Calculated properties

When Ir₄CoPtNi₂ in P-4m2, No. 115 (superlattice with a 1 + 1 repeat) is calculated with PET-OMat-S (machine-learned potential), the bulk modulus is 262 GPa. We ran PET-OMAD-S (machine-learned potential) on MoW in P4/nmm, No. 129 (superlattice with a 4 + 4 repeat) and found that its bulk modulus is 277 GPa. We ran MACE-MPA-0 (machine-learned potential) on Sr6Sn2O in P-3m1 and found that its bulk modulus is 29 GPa. When CoPdPt6Si4 in Pm is calculated with PET-OMat-S (machine-learned potential), the bulk modulus is 174 GPa. When LaBrClI in P-1, No. 2 (superlattice with a 2 + 2 repeat) is calculated with DFT (PBEsol), the bulk modulus is 30 GPa. When WCr₅ in Cmmm, No. 65 is calculated with SevenNet-0 (machine-learned potential), the bulk modulus is 222 GPa. We ran SevenNet-l3i5 (machine-learned potential) on Mg₂ZrTiO₆ in R3, No. 146 (superlattice with a 1 + 1 repeat) and found that its bulk modulus is 155 GPa. We ran MACE-MPA-0 (machine-learned potential) on Rh₂BiSbS₂ in P2₁, No. 4 (superlattice with a 2 + 2 repeat) and found that its bulk modulus is 116 GPa. When FePd₂Ag in P4/mmm, No. 123 is calculated with EAM (force field), the bulk modulus is 153 GPa. When LiCaCl3 in R3c is calculated with MACE-MPA-0 (machine-learned potential), the bulk modulus is 12 GPa. When AlSe in Fm-3m is calculated with HSE06 hybrid DFT, the bulk modulus is 73 GPa. We ran DFT (PBEsol) on CoInSn in P4/mbm, No. 127 (superlattice with a 1 + 1 repeat) and found that its bulk modulus is 96 GPa. When wurtzite AlN in P63mc is calculated with r2SCAN meta-GGA, the bulk modulus is 210 GPa. When it is measured, the bulk modulus is 205 GPa. We ran EAM (force field) on MoPdPt in Cmmm (1 + 1 superlattice) and found that its bulk modulus is 177 GPa. When Fe₂Pt₃Co in P4/mmm, No. 123 is calculated with EAM (force field), the bulk modulus is 220 GPa. We ran DFT (PBEsol) on Cu6InSn in P4/mmm (1 + 1 superlattice) and found that its bulk modulus is 134 GPa.